- Al4GdNi (space group Cmcm, orthorhombic): DFT (PBEsol) room-temperature resistivity 21.0 μΩ-cm
- TaW (space group P21/m, monoclinic): DFT (r2SCAN) room-temperature resistivity 8.4 μΩ-cm
- Os (space group P63/mmc, hexagonal): DFT (r2SCAN) room-temperature resistivity 7.3 μΩ-cm; vs measured: resistivity 9.5 μΩ cm (hexagonal, 298 K)
- HfPtRuZn (space group F-43m, cubic): PBEsol + spin-orbit coupling room-temperature resistivity 12.0 μΩ-cm
- GaHf2N (space group P63/mmc, hexagonal): PBEsol + spin-orbit coupling room-temperature resistivity 24.0 μΩ-cm
- AgFe3Pt4 (space group P4/mmm, tetragonal): DFT (PBEsol) room-temperature resistivity 5.1 μΩ-cm
- Ca2CdPt2 (space group Immm, orthorhombic): PBEsol + spin-orbit coupling room-temperature resistivity 12.0 μΩ-cm
- MgZrRh4Zn2 (space group P4/mmm): DFT (r2SCAN) room-temperature resistivity 9.2 μΩ-cm
- NiAs-type BiNi: DFT (r2SCAN) room-temperature resistivity 10.0 μΩ-cm
- LaMg2Ni (space group Cmcm, orthorhombic): DFT (r2SCAN) room-temperature resistivity 55.0 μΩ-cm
- Ir4Sn4Sr3 (space group I-43m, cubic): DFT (r2SCAN) room-temperature resistivity 130.0 μΩ-cm
- CSnZr2 MAX phase (space group P63/mmc, hexagonal): DFT (r2SCAN) room-temperature resistivity 17.0 μΩ-cm
- HgLaPd (space group P-62m, hexagonal): PBEsol + spin-orbit coupling room-temperature resistivity 51.0 μΩ-cm
- tau-boride B6Ni20Ti3: DFT (r2SCAN) room-temperature resistivity 45.0 μΩ-cm
- Ti2GeSi3 (space group Pmmn): DFT (r2SCAN) room-temperature resistivity 19.0 μΩ-cm
- Ca2IrPdZn (space group Imm2, orthorhombic): DFT (r2SCAN) room-temperature resistivity 14.0 μΩ-cm
- Sc8Te (space group P-62m): DFT (r2SCAN) room-temperature resistivity 100.0 μΩ-cm
- CoPd7 (space group I4/mmm, tetragonal): DFT (PBEsol) room-temperature resistivity 6.4 μΩ-cm
- L21 Cu2DyIn: DFT (r2SCAN) room-temperature resistivity 17.0 μΩ-cm
- Al3Ge2PtSc3 (space group P-62m, hexagonal): PBEsol + spin-orbit coupling room-temperature resistivity 53.0 μΩ-cm
- AsHgPd5 (space group P4/mmm, tetragonal): DFT (r2SCAN) room-temperature resistivity 9.3 μΩ-cm
- Ga3LaNi (space group I4mm, tetragonal): DFT (r2SCAN) room-temperature resistivity 23.0 μΩ-cm
- CaAuSn (space group Imm2): PBEsol + spin-orbit coupling room-temperature resistivity 27.0 μΩ-cm
- CTi3Zn (space group Pm-3m, cubic): DFT (r2SCAN) room-temperature resistivity 32.0 μΩ-cm